PBE0-D3(BJ)//ωB97X-D3(BJ) run on intermediate of the gas-phase ligand exchange PtH(MeCp)(CH3)2 + AlH3 → PtH2(MeCp)(CH3) + AlH2(CH3), singlet, with both the old and the new bonds (remark: not checked against measurements) finished: ΔH_298 with respect to the isolated reactants = -45.1 kJ/mol
ωB97M-V//ωB97X-D3(BJ) run on reactant-side complex in the gas-phase protolytic ligand exchange Al(CH3)3 + (CH3)2NNH2 → Al(CH3N(CH3)NH)(CH3)2 + CH4, singlet (remark: not checked against measurements) finished: ΔH_298 with respect to the isolated reactants = -113.0 kJ/mol
ωB97M-V//ωB97X-D3(BJ) run on the reactant complex of the gas-phase ligand exchange InH2(CH3) + AlH3 → InH3 + AlH2(CH3), singlet (remark: not checked against measurements) finished: ΔH_298 with respect to the isolated reactants = -114.8 kJ/mol
ωB97M-V//ωB97X-D3(BJ) run on product complex of the gas-phase protolysis Cu(P(CH3)3)Cp + CH3OH → Cu(P(CH3)3)(CH3O) + CpH, singlet (remark: not checked against measurements) finished: ΔH_298 with respect to the isolated reactants = 46.4 kJ/mol
ωB97M-V//ωB97X-D3(BJ) run on product complex of the gas-phase ligand exchange In(CH3)3 + Al(N(CH3)2)3 → In(N(CH3)2)(CH3)2 + Al(N(CH3)2)2(CH3), singlet (remark: not checked against measurements) finished: ΔH_298 with respect to the isolated reactants = -181.2 kJ/mol
r2SCAN-D4//ωB97X-D3(BJ) run on the reactant complex of the gas-phase protolysis CoCl2 + (CH3)3CNH2 → Co((CH3)3CNH)Cl + HCl, quartet (remark: not checked against measurements) finished: ΔH_298 with respect to the isolated reactants = -135.7 kJ/mol
r2SCAN-D4//ωB97X-D3(BJ) run on an intermediate of the gas-phase protolysis Sc(Me-amd)Cp2 + HCl → ScCp2Cl + HMe-amd, singlet, whose only reacting bonds are the old Sc-N and the new H-N; HMe-amd: N,N'-dimethylacetamidine, Me-amd: N,N'-dimethylacetamidinate (remark: not checked against measurements) finished: ΔH_298 with respect to the isolated reactants = -36.9 kJ/mol
ωB97M-V//ωB97X-D3(BJ) run on reactant complex (RC) of the protolysis W(CH3O)2Cl3(g) + CH3OH(g) → W(CH3O)3Cl2(g) + HCl(g), doublet (remark: not checked against measurements; strong spin-orbit coupling is left out) finished: ΔH_298 with respect to the isolated reactants = -94.8 kJ/mol
PW6B95-D3(BJ)//ωB97X-D3(BJ) run on the product complex of the gas-phase ligand exchange Al(C2H5)2(CH3) + Zn(C2H5)2 → Al(C2H5)3 + Zn(C2H5)(CH3), singlet (remark: not checked against measurements) finished: ΔH_298 with respect to the isolated reactants = -52.4 kJ/mol
PBE0-D3(BJ)//ωB97X-D3(BJ) run on reactant adduct in the vapor-phase ligand-exchange step SnHCl + AlH3 → SnH2 + AlH2Cl, singlet (remark: not checked against measurements) finished: ΔH_298 with respect to the isolated reactants = -141.9 kJ/mol
ωB97M-V//ωB97X-D3(BJ) run on the product complex of the gas-phase ligand exchange TaH3I2 + SiH4 → TaH4I + SiH3I, singlet (remark: not checked against measurements) finished: ΔH_298 with respect to the isolated reactants = 43.3 kJ/mol
r2SCAN-D4//ωB97X-D3(BJ) run on reactant complex of the gas-phase protolysis Cu(dmap)2 + CH3CH(CH3)OH → Cu(CH3CH(CH3)O)(dmap) + Hdmap, doublet; Hdmap: 1-dimethylamino-2-propanol, dmap: 1-dimethylamino-2-propoxide (remark: not checked against measurements) finished: ΔH_298 with respect to the isolated reactants = -51.1 kJ/mol
PBE0-D3(BJ)//ωB97X-D3(BJ) run on reactant complex of the gas-phase abstraction Al(CH3CH(CH3)O)(CH3)2 + CF3 → Al(CH3C(CH3)O)(CH3)2 + CHF3, doublet (remark: not checked against measurements) finished: ΔH_298 with respect to the isolated reactants = -12.2 kJ/mol
r2SCAN-D4//ωB97X-D3(BJ) run on reactant complex of the gas-phase protolysis Rh(cod)Cp + HBr → Rh(cod)Br + CpH, singlet; cod: 1,5-cyclooctadiene (remark: not checked against measurements) finished: ΔH_298 with respect to the isolated reactants = -30.3 kJ/mol
r2SCAN-D4//ωB97X-D3(BJ) run on the product complex of the gas-phase abstraction Mo(PhMe)2 + OH → Mo(cyclo[C(CH2)CHCHCHCHCH])(PhMe) + H2O, doublet (remark: not checked against measurements) finished: ΔH_298 with respect to the isolated reactants = -161.4 kJ/mol
ωB97M-V//ωB97X-D3(BJ) (ωB97X-V for some structures) run on the product complex of the gas-phase ligand exchange WH2Cl4 + SiH4 → WH3Cl3 + SiH3Cl, singlet (remark: not checked against measurements) finished: ΔH_298 with respect to the isolated reactants = -63.8 kJ/mol
ωB97M-V//ωB97X-D3(BJ) run on reactant complex of the gas-phase oxidative addition Ir(EtCp) + HBr → IrH(EtCp)Br, triplet (remark: not checked against measurements; strong spin-orbit coupling is left out) finished: ΔH_298 with respect to the isolated reactants = -96.4 kJ/mol
ωB97M-V//ωB97X-D3(BJ) run on NiCl···SiCl4 product complex formed by gas-phase abstraction from NiCl2 by SiCl3, doublet (remark: not checked against measurements) finished: ΔH_298 with respect to the isolated reactants = -191.7 kJ/mol
PBE0-D3(BJ)//ωB97X-D3(BJ) run on reactant-side complex on the gas-phase abstraction pathway from Ti(CH3)Cl3 + O to Ti(CH2)Cl3 + OH, triplet (remark: not checked against measurements) finished: ΔH_298 with respect to the isolated reactants = -134.1 kJ/mol
PW6B95-D3(BJ)//ωB97X-D3(BJ) run on the product complex of the gas-phase protolysis HfH2I2 + H2 → HfH3I + HI, singlet (remark: not checked against measurements) finished: ΔH_298 with respect to the isolated reactants = 159.9 kJ/mol
r2SCAN-D4//ωB97X-D3(BJ) run on reactant complex (RC) of the protolysis Zr(NH2)3Cl(g) + NH3(g) → Zr(NH2)4(g) + HCl(g), singlet (remark: not checked against measurements) finished: ΔH_298 with respect to the isolated reactants = -57.9 kJ/mol
ωB97M-V//ωB97X-D3(BJ) run on reactant complex (RC) of the protolysis RhF6(g) + CH3OH(g) → Rh(CH3O)F5(g) + HF(g), quartet (remark: not checked against measurements) finished: ΔH_298 with respect to the isolated reactants = -156.1 kJ/mol
PBE0-D3(BJ)//ωB97X-D3(BJ) run on post-reaction complex of the gas-phase protolysis RhF6 + HCOOH → Rh(HCOO)F5 + HF, quartet (remark: not checked against measurements) finished: ΔH_298 with respect to the isolated reactants = -93.2 kJ/mol
PW6B95-D3(BJ)//ωB97X-D3(BJ) run on the reactant complex of the gas-phase ligand exchange Mo(CH3)F5 + Al(CH3)3 → Mo(CH3)2F4 + Al(CH3)2F, singlet (remark: not checked against measurements) finished: ΔH_298 with respect to the isolated reactants = -45.6 kJ/mol